According to r2SCAN+rVV10, vacancy-ordered double perovskite Cs2HfCl6 has a shear modulus μ of 8 GPa and an elastic modulus (E) of 21 GPa.